DFT results

Task: estimate the PBEsol ΔSCF on r²SCAN+rVV10 geometries result for a surface Cu atom (bonded to 9 Cu, and to Ru of the adsorbate; 0.1 Å above the adsorbate-free surface's top heavy atom; one of 3 alike) beside the adsorbed product of the step RuCp2 → Ru(C5H5)* + C5H5* on bare Cu(111) (coverage 1.14 per nm²) (remark: its lab check passed, but had no case like this; the product may have lower forms).
Answer: Cu 2p3/2 binding energy (referenced to the Fermi level, calibrated to one measured line) 932.53 eV and Cu 2p3/2 core-level shift with respect to the substrate line -0.28 eV